compound & system & functional & remark & result \\
\hline
gas-phase reaction HF + cyclo[OSiH2OSiH2] → HOSiH2OSiH2F & second reactant: a molecular model of a siloxane ring of two Si; surface modeled: silica & transition-state theory with Eckart tunneling on r²SCAN-D4//ωB97X-D3(BJ) & not checked against measurements & log10 of the rate constant in cm³ molecule⁻¹ s⁻¹ (100 °C, high-pressure limit) -15.1; log10 of the rate constant in cm³ molecule⁻¹ s⁻¹ (200 °C, high-pressure limit) -14.5; log10 of the rate constant in cm³ molecule⁻¹ s⁻¹ (300 °C, high-pressure limit) -14.2; log10 of the rate constant in cm³ molecule⁻¹ s⁻¹ (400 °C, high-pressure limit) -13.9 \\
gas-phase ion-pair formation e⁻ + SbMe2(NHMe) → SbMe2⁻ + NHMe⁺ (rearranged) + e⁻ & - & ωB97M-V//ωB97X-D3(BJ) & not checked against measurements & thermochemical threshold energy at 0 K 7.58 eV \\
non-crystalline Si3N4 & one H2 molecule, most stable site in a single supercell, center 2.47 Å from the nearest unperturbed host atom, shortest guest–host distance d(H–Si) = 2.44 Å & r²SCAN on r²SCAN+rVV10 geometries & not checked against measurements; a learned potential made the glass; for the intact gas, which may also react with the glass & solution energy (from the free gas, negative if bound) 0.12 eV \\
non-crystalline InGaZnO4 formed by cooling at 270 kelvin per picosecond & Zn atom (with a share of the trapped electrons; neighbours O at 1.84 and 1.98 Å; nearest metal Ga at 2.45 Å; 1.33 Å from the defect) at an O vacancy (charge 0; the missing O was bonded to 1 In, 1 Ga and 1 Zn; nearest metals Zn at 1.3 Å, Ga at 2.0 Å, In at 2.4 Å, Ga at 3.2 Å and Ga at 3.5 Å) & r²SCAN & not checked against measurements; a learned potential made the glass; with the core hole its sign may differ & initial-state Zn 1s binding-energy shift (relative to its element's mean in the defect-free film) 1.03 eV; initial-state Zn 1s binding-energy shift (relative to the same atom without the defect) 1.38 eV \\